Calculated properties

DFT-PBEsol run on Ba2CuZn [P4/mmm] (remark: doubtful) finished: mean Fermi velocity = 3.669 10⁵ m/s
DFT-PBEsol run on Ir2NiW [I4/mmm] finished: bulk modulus = 343 GPa
DFT-PBEsol run on AgC2F2O6Rb5 [Pm] (remark: without LO-TO splitting) finished: highest zone-center phonon = 1464 cm-1
PET-MAD-S 1.6 (machine-learned potential) run on Bi2InTl [I-42d] (remark: without LO-TO splitting) finished: highest zone-center phonon = 142 cm-1